Computed values

SevenNet-0 (machine-learned potential) run on tetragonal Ag2 O4 Pb1 Zn1 (I-4, tetragonal) (remark: without LO-TO splitting) finished: maximum zone-center phonon frequency (no LO-TO splitting) = 489 cm^-1
HSE06 run on K2AlGaTe4 (I-42m) finished: lowest Γ-point phonon frequency excluding acoustic modes (imaginary reported as negative) = 58.77 cm^-1